{"compound": "F on O's site in amorphous In-Ga oxide (In:Ga = 1:1)", "system": "at an O site originally bonded to Ga at 2.02 Å, In at 2.09 Å, In at 2.17 Å, In at 2.33 Å", "method": "HSE06 (relaxed in HSE06)", "remark": "a learned potential made the glass; not checked against measurements; one site in one model", "Fermi level, counted upwards from the conduction band minimum, at which the ion takes two electrons and parts into a neutral O vacancy and a distant ion (charge +1) [eV]": 0.14}
{"compound": "substitutional fluorine impurity (F_O) in an amorphous oxide of In and Zn in the atomic ratio 1:3", "system": "O site, original bond lengths 2.02 Å (Zn) and 2.11, 2.11, 2.45 Å (In)", "method": "DD-PBE0", "remark": "a learned potential made the glass; not checked against measurements; one site in one model", "Fermi level, counted upwards from the conduction band minimum, at which the ion takes two electrons and parts into a neutral O vacancy and a distant ion (charge +1) [eV]": 0.71}
{"compound": "F on O's site in amorphous In-Ga oxide (In:Ga = 1:2)", "system": "at an O site originally bonded to Ga at 1.88 Å, Ga at 1.94 Å, Ga at 2.03 Å, Ga at 2.07 Å", "method": "HSE06", "remark": "a learned potential made the glass; not checked against measurements; one site in one model", "Fermi level, counted upwards from the conduction band minimum, at which the ion takes two electrons and parts into a neutral O vacancy and a distant ion (charge +1) [eV]": 0.36}
{"compound": "F on O's site in amorphous In-Ga-Zn oxide (In:Ga:Zn = 5:1:6)", "system": "at an O site originally bonded to Zn at 1.99 Å, In at 2.05 Å, Zn at 2.12 Å, In at 2.31 Å", "method": "HSE06 (relaxed in HSE06)", "remark": "a learned potential made the glass; not checked against measurements; one site in one model", "Fermi level, counted upwards from the conduction band minimum, at which the ion takes two electrons and parts into a neutral O vacancy and a distant ion (charge +1) [eV]": 0.68}
{"compound": "substitutional fluorine impurity (F_O) in an amorphous oxide of Ga and Zn in the atomic ratio 2:1", "system": "on a host O site, original nearest neighbours Ga (1.82 Å), Ga (1.95 Å) and Zn (1.98 Å)", "method": "r2SCAN", "remark": "a learned potential made the glass; not checked against measurements; one site in one model", "Fermi level, counted upwards from the conduction band minimum, at which the ion takes two electrons and parts into a neutral O vacancy and a distant ion (charge +1) [eV]": 0.42}
{"compound": "F on O's site in amorphous In-Ga-Zn oxide (In:Ga:Zn = 2:1:2)", "system": "at an O site originally bonded to Zn at 2.01 Å, In at 2.08 Å, In at 2.19 Å, In at 2.24 Å", "method": "r2SCAN", "remark": "a learned potential made the glass; not checked against measurements; one site in one model", "Fermi level, counted upwards from the conduction band minimum, at which the ion takes two electrons and parts into a neutral O vacancy and a distant ion (charge +1) [eV]": 0.77}
{"compound": "F on O's site in amorphous In-Ga-Zn oxide (In:Ga:Zn = 2:1:1)", "system": "at an O site originally bonded to Zn at 1.91 Å, Zn at 1.95 Å, In at 2.18 Å, In at 2.28 Å", "method": "DD-PBE0", "remark": "a learned potential made the glass; not checked against measurements; one site in one model", "Fermi level, counted upwards from the conduction band minimum, at which the ion takes two electrons and parts into a neutral O vacancy and a distant ion (charge +1) [eV]": 0.48}
{"compound": "O-site F dopant in low-density a-InGaZnO₄ (4.75 g/cc)", "system": "O site originally coordinated by Ga (1.82 Å) and two In (2.15 and 2.16 Å)", "method": "HSE06", "remark": "a learned potential made the glass; not checked against measurements; one site in one model", "Fermi level, counted upwards from the conduction band minimum, at which the ion takes two electrons and parts into a neutral O vacancy and a distant ion (charge +1) [eV]": 0.15}